Compound & Symmetry & System & Method & Remark & Result \\
\hline
Pd(111) with 3.8×10¹⁴ cm⁻² F adsorbed on the terrace & - & etch step *PdF + *F → PdF2(g) (the Pd is an adatom, and takes F from the terrace), A = 1.05 nm² per surface cell & RPBE//r²SCAN+rVV10 & not checked against measurements; its electronic state is in doubt; the saddle may be that of another motion & E_a -0.01 eV; reverse reaction barrier with the products still adsorbed 0.87 eV \\
reaction SiH* → H* + Si* on Si-terminated Mo3Si(110) precovered with 8.9 C per nm² & - & lateral cell area: 1.35 nm² & rev-vdW-DF2 & this method missed its lab check on clean surfaces' barriers; the surface itself rearranges; the layer rearranges into a higher form than its reference, and a lower one may exist; an adsorbed atom has sunk below the surface; an adsorbed state may be short-lived; the barrier may be far too high, as the path may not begin at the reactant's lowest pose; may include a further rebuilding of the surface & E_a of the reverse step, with the products adsorbed apart as the reference 1.17 eV \\
•N=Si2 center near the interface of Si₃N₄ on Si(001) & - & 3.0 Å into the amorphous Si3N4 from interface 1, total charge 0, reaction: N-H + H′2 → N-H′ + HH′ & RPBE + transition-state theory with a kT/h prefactor & one path at one site in one model; the products have a lower arrangement; not checked against measurements & log10 of the reverse-reaction rate per second with zero-point vibrational energy correction, 125 °C -6.2; log10 of the reverse-reaction rate per second with zero-point vibrational energy correction, 400 °C 1.8 \\
reaction Ru(CH2CHCHCH2)(PhEt)* → Ru(CH2CHCCH2)(PhEt)* + H* on Ru(10-15) precovered with 11.8 H per nm² & - & 1.69 nm² cell, PhEt: ethylbenzene & harmonic transition-state theory on rev-vdW-DF2 & this method missed its lab check on clean surfaces' barriers; may be too fast, as any rise to the separated fragments isn't counted & log10 of the reactive sticking probability at 300 °C, assuming no blocking by the layer 0.0 \\
titanium aluminum nitride Ti₂AlN & P6₃/mmc & vacancy-mediated Sc diffusion, occupying the Al lattice site, associated with a missing Al atom & r²SCAN & not checked against measurements; an upper bound; activation energies built on it missed their lab check & activation energy for migration within the (001) plane 0.83 eV; highest saddle-point energy for solute jumps, relative to the most stable solute–vacancy pair 0.45 eV \\
Na and Y co-doped wurtzite ZnO (4.17% and 4.17% of cation sites, respectively) & - & fully relaxed, single Zn₄₄Na₂Y₂O₄₈ SQS & HSE06 on r²SCAN+rVV10 geometries & this method missed its lab check & calculated energy gap (counting any defect levels) 2.6 eV \\
*SiClI → *SiI + *Cl on the Co/Si-terminated CoSi₂(110) facet & - & - & r²SCAN+rVV10//rev-vdW-DF2 & not checked against measurements & ΔE_rxn (species adsorbed separately) -0.49 eV \\
4H-SiC (P63mc) with Mn on 6.25% of the C sites (3.0×10²¹ cm⁻³) & - & periodic array of neutral dopants, site beside 4 Si (hexagonal), at the undoped r2SCAN lattice, site symmetry m, no spin-orbit coupling & TASK on r²SCAN geometries & not checked against measurements; another form is close in energy, and other methods may prefer it & ε̄_d(maj) − E_V of the Mn d level in the conduction band, majority spin 3.96 eV; bottom of the majority-spin manganese d band within the conduction band above the valence-band edge 2.72 eV; majority-spin Mn d CB resonance, upper edge above E_v 5.91 eV; occupation of the Mn d level in the conduction band in the majority-spin channel 0.0 %; PDOS weight on Mn of the majority-spin Mn-d conduction-band level 39 % \\
Zn₂SnO₄ (P₄₁₂₂) with W replacing 6.25% of the Zn atoms, i.e. 1.5×10²¹ W atoms per cm³ & - & uncharged dopants in a regular array, each next to 6 oxygen atoms, r2SCAN lattice as before doping, point symmetry 2 at the dopant, SOC ignored & TASK on r²SCAN geometries & not checked against measurements & doping-induced shift of the lowest sublevel of the split conduction band edge (majority spin) -0.484 eV; fraction of the majority-spin conduction-band-edge spectral weight in the lowest of its split levels 14 %; change in energy on doping of the second-lowest component of the split majority-spin conduction band edge -0.075 eV; spectral weight of the second-lowest CBM-derived level (majority spin) 84 % \\
amorphous indium-zinc oxide (1:1 In:Zn) & - & O atom (bonded to 1 In and 2 Zn; 2.76 Å from the defect) at interstitial H (charge -1; as H on metal; nearest metals In at 1.8 Å, In at 2.7 Å, Zn at 2.9 Å, In at 2.9 Å and Zn at 3.5 Å) & r²SCAN & not checked against measurements; a learned potential made the glass; the structure isn't a minimum in HSE06; usually not the lowest form at this charge; without the cell's charged background, about 0.2 eV higher per unit of positive charge; with the core hole its sign may differ & ΔE_B(O 1s, initial state) with respect to the pristine-film O average -0.24 eV; O 1s BE shift (initial state only, same atom, defective minus pristine) -0.18 eV \\
a-In–Ga–Zn–O with cation ratio In:Ga:Zn = 1:2:1 & - & In atom (with a share of the trapped electrons; neighbours O at 2.13, 2.19, 2.23, 2.30 and 2.47 Å; nearest metal Zn at 2.66 Å; 2.08 Å from the defect) at an O vacancy (charge 0; the missing O was bonded to 2 In, 1 Ga and 1 Zn; nearest metals Zn at 1.7 Å, In at 2.1 Å, In at 2.1 Å, Ga at 2.5 Å and In at 3.3 Å) & r²SCAN & not checked against measurements; a learned potential made the glass; with the core hole its sign may differ & ΔE_B(In 1s, initial state) with respect to the pristine-film In average -0.13 eV; In 1s BE shift (initial state only, same atom, defective minus pristine) 0.15 eV \\
Ga dangling bond (backed by three N) with the Ga replaced by Ge, near the interface of SiO₂ on the polar faces of GaN & - & SiO₂/GaN interface 1, gallium-polar (0001) orientation of the GaN, 0.6 Å into the GaN & HSE06 & one site in one model & total spin moment in charge state +1 1 μ_B; length of the shortest bond formed by the Ge atom, with N, charge state +1 1.894 Å; IAO-based partial atomic charge on Ge at total charge +1 0.98 e; highest Hirshfeld atomic spin density, on Ge, q = +1 0.52 μ_B \\